Simulation summary

When a (11-20) slab of InAuPdSn (P3m1, trigonal) (4.2 Å film) is calculated with r²SCAN (remark: doubtful), the mean density of states in a window of roughly ±0.2 eV centred on EF is 0.415 states/eV per atom. We ran GGA-PBE on a (10-10) slab of W2Ni3Si (P63/mmc, hexagonal) (4.1 Å film) and found that its mean density of states in a window of roughly ±0.2 eV centred on EF is 1.298 states/eV per atom. We ran LDA on HfTiGeSi3 (C2, monoclinic) and found that its mean density of states in a window of roughly ±0.2 eV centred on EF is 0.339 states/eV per atom. When WGeSi (I4mm, tetragonal) is calculated with GGA-PBE, the mean density of states in a window of roughly ±0.2 eV centred on EF is 0.177 states/eV per atom and the Fermi velocity averaged over the Fermi surface is 4.777 10⁵ m/s. When a (11-20) slab of MoRu (P-6m2, hexagonal) (9.6 Å film) is calculated with GGA-PBE, the mean density of states in a window of roughly ±0.2 eV centred on EF is 1.018 states/eV per atom. We ran GGA-PBE on RuCoSi2 (P21) and found that its mean density of states in a window of roughly ±0.2 eV centred on EF is 0.546 states/eV per atom, its spin polarisation in the vicinity of the Fermi level is -13.63 % and its largest local magnetic moment (spin contribution) is 0.569 Bohr magnetons. We ran PBE+D3(BJ) on a (100) slab of Na2Au3 (Immm, orthorhombic) (4.8 Å film) and found that its mean density of states in a window of roughly ±0.2 eV centred on EF is 0.553 states/eV per atom. When a nanosheet of ZrSeTe (P-3m1, trigonal) (3 layers) is calculated with LDA (VWN), the mean density of states in a window of roughly ±0.2 eV centred on EF is 0.264 states/eV per atom. We ran LDA on the (010) surface of W5Mo (Cmmm) (9.0 Å film) and found that its mean density of states in a window of roughly ±0.2 eV centred on EF is 0.733 states/eV per atom. When a (001) slab of frohbergite (iron ditelluride) (5.8 Å film) is calculated with r²SCAN (remark: doubtful), the mean density of states in a window of roughly ±0.2 eV centred on EF is 0.835 states/eV per atom. When a (100) slab of alpha-NbPd3 (5.9 Å film) is calculated with r²SCAN, the mean density of states in a window of roughly ±0.2 eV centred on EF is 0.912 states/eV per atom. We ran LDA on the (11-20) surface of Si2CGe (R3m) (8.3 Å film) and found that its mean density of states in a window of roughly ±0.2 eV centred on EF is 0.295 states/eV per atom. We ran GGA-PBEsol on a (11-20) slab of CoNiAs2 (P-3m1, trigonal) (7.2 Å film) and found that its mean density of states in a window of roughly ±0.2 eV centred on EF is 0.645 states/eV per atom. When a film, in (110) orientation, of CoFe (about 8 Å thick, with Ti for the outermost Fe) is calculated with RPBE (remark: doubtful), the mean density of states in a window of roughly ±0.2 eV centred on EF is 0.650 states/eV per atom, the spin polarisation in the vicinity of the Fermi level is -15.93 % and the largest local magnetic moment (spin contribution) is 2.747 Bohr magnetons. We ran GGA-PBE on TaNb2CN2 (Imm2, orthorhombic) and found that its mean density of states in a window of roughly ±0.2 eV centred on EF is 0.324 states/eV per atom, its G_VRH is 152.2 GPa and its E_VRH is 388.9 GPa. We ran RPBE on a (110) slab of beta-cobalt aluminide (10.1 Å film) and found that its mean density of states in a window of roughly ±0.2 eV centred on EF is 0.588 states/eV per atom. When a sheet of TaWS2Te2 (Cm) (1 layer) is calculated with rev-vdW-DF2, the mean density of states in a window of roughly ±0.2 eV centred on EF is 0.694 states/eV per atom. We ran optB86b-vdW on the (110) surface of B2 NiAl (Pm-3m) (16.2 Å film) and found that its mean density of states in a window of roughly ±0.2 eV centred on EF is 0.477 states/eV per atom. We ran GGA-PBEsol on a (001) slab of ordered W0.6Mo0.4 (C2/m, monoclinic) (14.9 Å film) and found that its mean density of states in a window of roughly ±0.2 eV centred on EF is 0.687 states/eV per atom. We ran AM05 on NbW (Cmmm, orthorhombic) and found that its mean density of states in a window of roughly ±0.2 eV centred on EF is 0.605 states/eV per atom and its Fermi velocity averaged over the Fermi surface is 7.590 10⁵ m/s. We ran PBEsol+D3 on Ag3Sb (Pmmn, orthorhombic) and found that its mean density of states in a window of roughly ±0.2 eV centred on EF is 0.252 states/eV per atom. When a (100) slab of FeNi6 (C2/m, monoclinic) (8.2 Å film) is calculated with GGA-PBE, the mean density of states in a window of roughly ±0.2 eV centred on EF is 1.352 states/eV per atom, the spin polarisation in the vicinity of the Fermi level is -74.99 % and the largest local magnetic moment (spin contribution) is 2.746 Bohr magnetons. We ran revPBE+D3(BJ) on a (11-20) slab of Ag2In (R3m, rhombohedral) (9.1 Å film) (remark: doubtful) and found that its mean density of states in a window of roughly ±0.2 eV centred on EF is 0.347 states/eV per atom. When a (110) slab of CsCl-type TaW (6.9 Å film) is calculated with GGA-PBE, the mean density of states in a window of roughly ±0.2 eV centred on EF is 0.984 states/eV per atom.